transition-state theory on r2SCAN+rVV10 run on clean (110) surface of tungsten, reaction HfI4 → HfI3* + I* at a full inhibitor layer of trimethoxy(propyl)silane (bound by Si(nPr)(OMe)3 → SiC5H13O2* + CH2O* + ½ H2; 2.0 per nm²), less one molecule per cell,, supercell area 1.48 nm², p_gas = 10 Pa (remark: not checked against measurements; the product can fall back, so it assumes a further step that takes 1 s; the reference layer relaxed to a lower form; with estimated vibrations) finished: lg(r_net / s⁻¹) per site, competing pathways excluded, T = 150 °C = -3.8, lg(r_net / s⁻¹) per site, competing pathways excluded, T = 250 °C = -2.9, lg(r_net / s⁻¹) per site, competing pathways excluded, T = 350 °C = -2.3
transition-state theory on HSE06-D3(BJ)//r2SCAN+rVV10 run on methylated amorphous SiO2 (a model of SiOCH), with 2.8 Si-CH3 and 1.4 OH per nm², reaction OH* + nPrCOOH → C4H7O2* + H2O (nPrCOOH = butanoic acid), 1.45 nm² cell, gas at 10 Pa (remark: r2SCAN+rVV10 missed its lab check on sticking probabilities; one patch of a glass that a learned potential made; the slab may have a lower form) finished: lg(r_net / s⁻¹) per site, competing pathways excluded, T = 150 °C = -0.1, lg(r_net / s⁻¹) per site, competing pathways excluded, T = 250 °C = -0.4, lg(r_net / s⁻¹) per site, competing pathways excluded, T = 350 °C = -0.6, lg(r_net / s⁻¹) per site, competing pathways excluded, T = 450 °C = -0.7
transition-state theory on rev-vdW-DF2//r2SCAN+rVV10 run on amorphous HfO2 with 6.7×10¹⁴ OH/cm², reaction C3H9Si* + H2O → C3H10OSi + H* at a full inhibitor layer of (dimethylamino)trimethylsilane (bound by SiMe3(NMe2) + H* → SiC3H9* + C2H7N; 2.5 per nm²), supercell area 1.19 nm², p_gas = 10 Pa (remark: r2SCAN+rVV10 missed its lab check on layers' densities and losses; a higher saddle may lie on the way; one patch of a glass that a learned potential made; with estimated vibrations) finished: lg(r_net / s⁻¹) per site, competing pathways excluded, T = 150 °C = -9.5, lg(r_net / s⁻¹) per site, competing pathways excluded, T = 250 °C = -7.6, lg(r_net / s⁻¹) per site, competing pathways excluded, T = 350 °C = -6.3, lg(r_net / s⁻¹) per site, competing pathways excluded, T = 450 °C = -5.4
transition-state theory on r2SCAN+rVV10 run on a-Si3N4 surface at coverages of 4.3 nm⁻² for F and 4.3 nm⁻² for NH, reaction SiMe3(NMe2) → SiMe3* + NMe2* (opening one of the surface's Si-N bonds; SiMe3(NMe2) = (dimethylamino)trimethylsilane), supercell area 1.16 nm², p_gas = 10 Pa (remark: this method missed its lab check on sticking probabilities; its edge-sharing tetrahedra may be unusually reactive; one patch of a glass that a learned potential made; the product can fall back, so it assumes a further step that takes 1 s; the saddle covers only part of the step; the slab has a lower form; with estimated vibrations) finished: lg(r_net / s⁻¹) per site, competing pathways excluded, T = 150 °C = -8.3, lg(r_net / s⁻¹) per site, competing pathways excluded, T = 250 °C = -9.7, lg(r_net / s⁻¹) per site, competing pathways excluded, T = 350 °C = -10.8, lg(r_net / s⁻¹) per site, competing pathways excluded, T = 450 °C = -11.5
transition-state theory on rev-vdW-DF2//r2SCAN+rVV10 run on amorphous Al2O3 with 7.2 OH per nm², reaction [C5H7O2]* + Mo(cht)(CO)3 → [C5H7O2]Mo(cht)(CO)2* + CO (Mo(cht)(CO)3 = tricarbonyl(cycloheptatriene)molybdenum) at a full inhibitor layer of acetylacetone (enol) (bound by Hacac + OH* → C5H7O2* + H2O; 3.6 per nm²), less one molecule per cell,, 1.11 nm² cell, gas at 10 Pa (remark: not checked against measurements; a lower path may exist; from a constrained structure, not a true saddle; one patch of a glass that a learned potential made; the slab has a lower form; the top may be a constrained point on the way into the layer; with estimated vibrations) finished: lg(r_net / s⁻¹) per site, competing pathways excluded, T = 150 °C = -29.2, lg(r_net / s⁻¹) per site, competing pathways excluded, T = 250 °C = -24.0, lg(r_net / s⁻¹) per site, competing pathways excluded, T = 350 °C = -20.5
transition-state theory on r2SCAN+rVV10 run on clean (111) surface of copper, reaction C4H10N* → C4H9N + H* at a full inhibitor layer of butylamine (bound by BuNH2 → C4H10N* + ½ H2; 6.1 per nm²), 1.48 nm² periodic slab model (remark: this method missed its lab check on layers' densities and losses) finished: lg(r_net / s⁻¹) per site, competing pathways excluded, T = 150 °C = 1.4, lg(r_net / s⁻¹) per site, competing pathways excluded, T = 250 °C = 3.7, lg(r_net / s⁻¹) per site, competing pathways excluded, T = 350 °C = 5.2, lg(r_net / s⁻¹) per site, competing pathways excluded, T = 450 °C = 6.4
transition-state theory on rev-vdW-DF2//r2SCAN+rVV10 run on clean (110) surface of molybdenum, reaction AlEt3 → AlEt2* + Et* (AlEt3 = triethylaluminium) at a full inhibitor layer of aniline (bound by aniline → C6H6N* + ½ H2; 2.6 per nm²), supercell area 1.54 nm², p_gas = 10 Pa (remark: not checked against measurements; an upper limit; from a constrained structure, not a true saddle; the final products' energy is unknown; the inhibitors move aside, over an unknown barrier; the true top may be higher; with estimated vibrations) finished: lg(r_net / s⁻¹) per site, competing pathways excluded, T = 150 °C = -26.7, lg(r_net / s⁻¹) per site, competing pathways excluded, T = 250 °C = -22.1, lg(r_net / s⁻¹) per site, competing pathways excluded, T = 350 °C = -19.0
transition-state theory on r2SCAN+rVV10 run on clean (0001) surface of ruthenium, reaction Ru(tmm)(CO)3 → Ru(tmm)(CO)2* + CO* (Ru(tmm)(CO)3 = tricarbonyl(trimethylenemethane)ruthenium) at a full inhibitor layer of butanethiol (bound by BuSH → C4H9S* + ½ H2; 5.7 per nm²), supercell area 1.57 nm², p_gas = 10 Pa (remark: not checked against measurements; from a constrained structure, not a true saddle; the final products' energy is unknown; the inhibitors move aside, over an unknown barrier; the top may be a constrained point on the way into the layer; with estimated vibrations) finished: lg(r_net / s⁻¹) per site, competing pathways excluded, T = 150 °C = -46.6, lg(r_net / s⁻¹) per site, competing pathways excluded, T = 250 °C = -38.0, lg(r_net / s⁻¹) per site, competing pathways excluded, T = 350 °C = -32.0
transition-state theory on ωB97M-V//r2SCAN+rVV10 run on amorphous WO3 with 4.1 OH per nm² (a model of tungsten's native oxide), reaction [C2H5O]* + MoO2Cl2 → Cl* + [C2H5O]MoO2Cl at a full inhibitor layer of ethanol (bound by EtOH + OH* → C2H5O* + H2O; 3.4 per nm²), less one molecule per cell,, 1.46 nm² cell, gas at 10 Pa (remark: not checked against measurements; from a constrained structure, not a true saddle; one patch of a glass that a learned potential made; the true top may be higher; with estimated vibrations) finished: lg(r_net / s⁻¹) per site, competing pathways excluded, T = 250 °C = -3.2, lg(r_net / s⁻¹) per site, competing pathways excluded, T = 400 °C = -2.7, lg(r_net / s⁻¹) per site, competing pathways excluded, T = 550 °C = -2.3
transition-state theory on HSE06-D3(BJ)//r2SCAN+rVV10 run on Cu2O(100) with a bridging OH density of 5.6 nm⁻², as a model of the native oxide on Cu, reaction [C6H6N]* + Hf(NMe2)4 → NMe2* + [C6H6N]Hf(NMe2)3 (Hf(NMe2)4 = tetrakis(dimethylamido)hafnium) at a full inhibitor layer of aniline (bound by aniline + OH* → C6H6N* + H2O; 4.2 per nm²), supercell area 1.43 nm², p_gas = 10 Pa (remark: not checked against measurements; a surface atom is drawn up, over an unknown barrier; an inhibitor lifts off the surface, over an unknown barrier; from a constrained structure, not a true saddle; the final products' energy is unknown; with estimated vibrations) finished: lg(r_net / s⁻¹) per site, competing pathways excluded, T = 150 °C = -50.7, lg(r_net / s⁻¹) per site, competing pathways excluded, T = 250 °C = -42.1, lg(r_net / s⁻¹) per site, competing pathways excluded, T = 350 °C = -36.2
transition-state theory on ωB97M-V//r2SCAN+rVV10 run on hydroxylated monoclinic ZrO2(-111), with 4.5 bridging OH per nm², reaction O-H* + HfCp2Cl2 → O-Hf(C5H5)Cl2* + CpH (HfCp2Cl2 = dichlorobis(cyclopentadienyl)hafnium), 1.33 nm² cell, gas at 10 Pa (remark: r2SCAN+rVV10 missed its lab check on sticking probabilities; a higher saddle may lie on the way; a lower path may exist; includes a rearrangement of the surface; other bonds change too; with estimated vibrations) finished: lg(r_net / s⁻¹) per site, competing pathways excluded, T = 150 °C = -4.3, lg(r_net / s⁻¹) per site, competing pathways excluded, T = 250 °C = -1.2, lg(r_net / s⁻¹) per site, competing pathways excluded, T = 350 °C = 0.2, lg(r_net / s⁻¹) per site, competing pathways excluded, T = 450 °C = 0.0
transition-state theory on r2SCAN+rVV10 run on bare TiN(100) surface, reaction SiMe3(NEt2) → C7H18NSi* + H* (by C-H scission, on the surface's metal atoms; SiMe3(NEt2) = (diethylamino)trimethylsilane), supercell area 1.16 nm², p_gas = 10 Pa (remark: this method missed its lab check on sticking probabilities; assumes that the H is carried off; with estimated vibrations) finished: lg(r_net / s⁻¹) per site, competing pathways excluded, T = 150 °C = -9.8, lg(r_net / s⁻¹) per site, competing pathways excluded, T = 250 °C = -8.2, lg(r_net / s⁻¹) per site, competing pathways excluded, T = 350 °C = -7.1, lg(r_net / s⁻¹) per site, competing pathways excluded, T = 450 °C = -6.3